First-principles data

bare W(110), reaction [C5H4N]* + Hf(NEtMe)4 → NEtMe* + [C5H4N]Hf(NEtMe)3* (Hf(NEtMe)4 = tetrakis(ethylmethylamido)hafnium) at a full inhibitor layer of pyridine (bound by pyridine → C5H4N* + ½ H2; 4.7 per nm²), less one molecule per cell,, 1.48 nm² cell, gas at 10 Pa by transition-state theory on rev-vdW-DF2//r²SCAN+rVV10 (remark: not checked against measurements; from a constrained structure, not a true saddle; the product can fall back, so it assumes a further step that takes 1 s; with estimated vibrations) → log10 of the net rate per site in s⁻¹, ignoring competing reactions (150 °C) -32.4, log10 of the net rate per site in s⁻¹, ignoring competing reactions (250 °C) -30.2, log10 of the net rate per site in s⁻¹, ignoring competing reactions (350 °C) -28.6
Ru(0001) with O adatoms occupying 25% of the hcp hollow sites in a (2×2) array, reaction Hf(NMe2)4 → Hf(NMe2)3* + NMe2* (Hf(NMe2)4 = tetrakis(dimethylamido)hafnium), in-plane cell area 1.01 nm², pressure of the gas 10 Pa by transition-state theory on optB88-vdW//r²SCAN+rVV10 (remark: r2SCAN+rVV10 missed its lab check on sticking probabilities; crowded by its periodic images; the product can fall back, so it assumes a further step that takes 1 s; the saddle may be that of another motion) → log10 of the net rate per site in s⁻¹, ignoring competing reactions (150 °C) -1.2, log10 of the net rate per site in s⁻¹, ignoring competing reactions (250 °C) -0.8, log10 of the net rate per site in s⁻¹, ignoring competing reactions (350 °C) -0.5, log10 of the net rate per site in s⁻¹, ignoring competing reactions (450 °C) -1.1
amorphous HfO$_{2}$ with 6.7×10¹⁴ OH/cm², reaction O-H* + Hf(MeCp)2Me(OMe) → O-Hf(MeCp)2(OMe)* + CH4 (Hf(MeCp)2Me(OMe) = methoxo(methyl)bis(methylcyclopentadienyl)hafnium) at a full inhibitor layer of bis(dimethylamino)dimethylsilane (bound by SiMe2(NMe2)2 + H* → SiC4H12N* + C2H7N; 1.7 per nm²), less one molecule per cell,, in-plane cell area 1.19 nm², pressure of the gas 10 Pa by transition-state theory on optB88-vdW//r²SCAN+rVV10 (remark: not checked against measurements; a spectator ligand has slipped on or left its metal; one patch of a glass that a learned potential made; with estimated vibrations) → log10 of the net rate per site in s⁻¹, ignoring competing reactions (150 °C) -9.5, log10 of the net rate per site in s⁻¹, ignoring competing reactions (250 °C) -5.8, log10 of the net rate per site in s⁻¹, ignoring competing reactions (350 °C) -5.0
bare Mo(110), reaction AlEt3 → C6H14Al* + H* (by C-H scission; AlEt3 = triethylaluminium) at a full inhibitor layer of butanethiol (bound by BuSH → C4H9S* + ½ H2; 5.9 per nm²), less one molecule per cell,, 1.54 nm² cell, gas at 10 Pa by transition-state theory on optB88-vdW//r²SCAN+rVV10 (remark: not checked against measurements; an unconfirmed saddle; assumes that the H is carried off; the inhibitors move aside, over an unknown barrier; the top may be a constrained point on the way into the layer; with estimated vibrations) → log10 of the net rate per site in s⁻¹, ignoring competing reactions (150 °C) -18.4, log10 of the net rate per site in s⁻¹, ignoring competing reactions (250 °C) -15.5, log10 of the net rate per site in s⁻¹, ignoring competing reactions (350 °C) -13.4
α-cristobalite SiO2(101) with 4.9 Si-H per nm², reaction BuSH → SBu* + H* (by S-H scission, opening one of the surface's Si-O bonds; BuSH = butanethiol), 1.63 nm² cell, gas at 10 Pa by transition-state theory on HSE06-D3(BJ)//r²SCAN+rVV10 (remark: r2SCAN+rVV10 missed its lab check on sticking probabilities; the product can fall back, so it assumes a further step that takes 1 s; with estimated vibrations) → log10 of the net rate per site in s⁻¹, ignoring competing reactions (150 °C) -24.3, log10 of the net rate per site in s⁻¹, ignoring competing reactions (250 °C) -22.3, log10 of the net rate per site in s⁻¹, ignoring competing reactions (350 °C) -21.0, log10 of the net rate per site in s⁻¹, ignoring competing reactions (450 °C) -20.0
amorphous Si$_{3}$N$_{4}$ with surface densities of 4.3 NH$_{2}$ and 4.3 NH per nm², reaction Mo(CO)6 → Mo(CO)5* + CO, in-plane cell area 1.16 nm², pressure of the gas 10 Pa by transition-state theory on HSE06-D3(BJ)//r²SCAN+rVV10 (remark: r2SCAN+rVV10 missed its lab check on sticking probabilities; its edge-sharing tetrahedra may be unusually reactive; one patch of a glass that a learned potential made; the slab has a lower form) → log10 of the net rate per site in s⁻¹, ignoring competing reactions (150 °C) -6.9, log10 of the net rate per site in s⁻¹, ignoring competing reactions (250 °C) -5.7, log10 of the net rate per site in s⁻¹, ignoring competing reactions (350 °C) -4.8, log10 of the net rate per site in s⁻¹, ignoring competing reactions (450 °C) -4.1
bare (111) face of copper, reaction [C4H9S]* + HfCp2Cl2 → Cl* + [C4H9S]Hf(C5H5)2Cl (HfCp2Cl2 = dichlorobis(cyclopentadienyl)hafnium) at a full inhibitor layer of butanethiol (bound by BuSH → C4H9S* + ½ H2; 6.1 per nm²), in-plane cell area 1.48 nm², pressure of the gas 10 Pa by transition-state theory on optB88-vdW//r²SCAN+rVV10 (remark: not checked against measurements; a structure isn't fully relaxed; an inhibitor lifts off the surface, over an unknown barrier; from a constrained structure, not a true saddle; its electronic state is in doubt; the final products' energy is unknown; with estimated vibrations) → log10 of the net rate per site in s⁻¹, ignoring competing reactions (150 °C) -26.3, log10 of the net rate per site in s⁻¹, ignoring competing reactions (250 °C) -21.5, log10 of the net rate per site in s⁻¹, ignoring competing reactions (350 °C) -18.2
amorphous Al2O3 with 7.2 OH per nm², reaction [C6H6N]* + WCl5 → Cl* + [C6H6N]WCl4 at a full inhibitor layer of aniline (bound by aniline + OH* → C6H6N* + H2O; 4.5 per nm²), less one molecule per cell,, 1.11 nm² cell, gas at 10 Pa by transition-state theory on HSE06-D3(BJ)//r²SCAN+rVV10 (remark: not checked against measurements; its electronic state is in doubt; one patch of a glass that a learned potential made; the slab has a lower form; with estimated vibrations) → log10 of the net rate per site in s⁻¹, ignoring competing reactions (250 °C) -1.4, log10 of the net rate per site in s⁻¹, ignoring competing reactions (400 °C) -1.6, log10 of the net rate per site in s⁻¹, ignoring competing reactions (550 °C) -1.7
bare Si(100) slab with buckled Si–Si dimers in p(2×2) periodicity, reaction PCl3 → PCl2* + Cl*, in-plane cell area 1.18 nm², pressure of the gas 10 Pa by transition-state theory on optB88-vdW//r²SCAN+rVV10 (remark: r2SCAN+rVV10 missed its lab check on sticking probabilities; an upper limit; no saddle was found) → log10 of the net rate per site in s⁻¹, ignoring competing reactions (150 °C) 4.3, log10 of the net rate per site in s⁻¹, ignoring competing reactions (250 °C) 4.3, log10 of the net rate per site in s⁻¹, ignoring competing reactions (350 °C) 4.3, log10 of the net rate per site in s⁻¹, ignoring competing reactions (450 °C) 4.2
bare TiN(100) surface, reaction Ru(C6H6)(chd) → Ru(chd)* + C6H6* (Ru(C6H6)(chd) = (benzene)(1,3-cyclohexadiene)ruthenium) at a full inhibitor layer of acetic acid (bound by AcOH → C2H3O2* + ½ H2; 5.6 per nm²), less one molecule per cell,, in-plane cell area 1.78 nm², pressure of the gas 10 Pa by transition-state theory on r²SCAN+rVV10 (remark: not checked against measurements; a by-product's leaving isn't counted; from a constrained structure, not a true saddle; its electronic state is in doubt; the product can fall back, so it assumes a further step that takes 1 s; with estimated vibrations) → log10 of the net rate per site in s⁻¹, ignoring competing reactions (150 °C) -3.3, log10 of the net rate per site in s⁻¹, ignoring competing reactions (250 °C) -5.1, log10 of the net rate per site in s⁻¹, ignoring competing reactions (350 °C) -6.3